First-principles data

PET-OMat-S+D3(BJ) (machine-learned potential) gives monoclinic In₄Al₂P₅Sb (Pm) an atomic volume of 24.9 Å3/atom. SevenNet-0 (machine-learned potential) gives tetragonal Fe₂CoPd (P4/mmm) an atomic volume of 12.7 Å3/atom.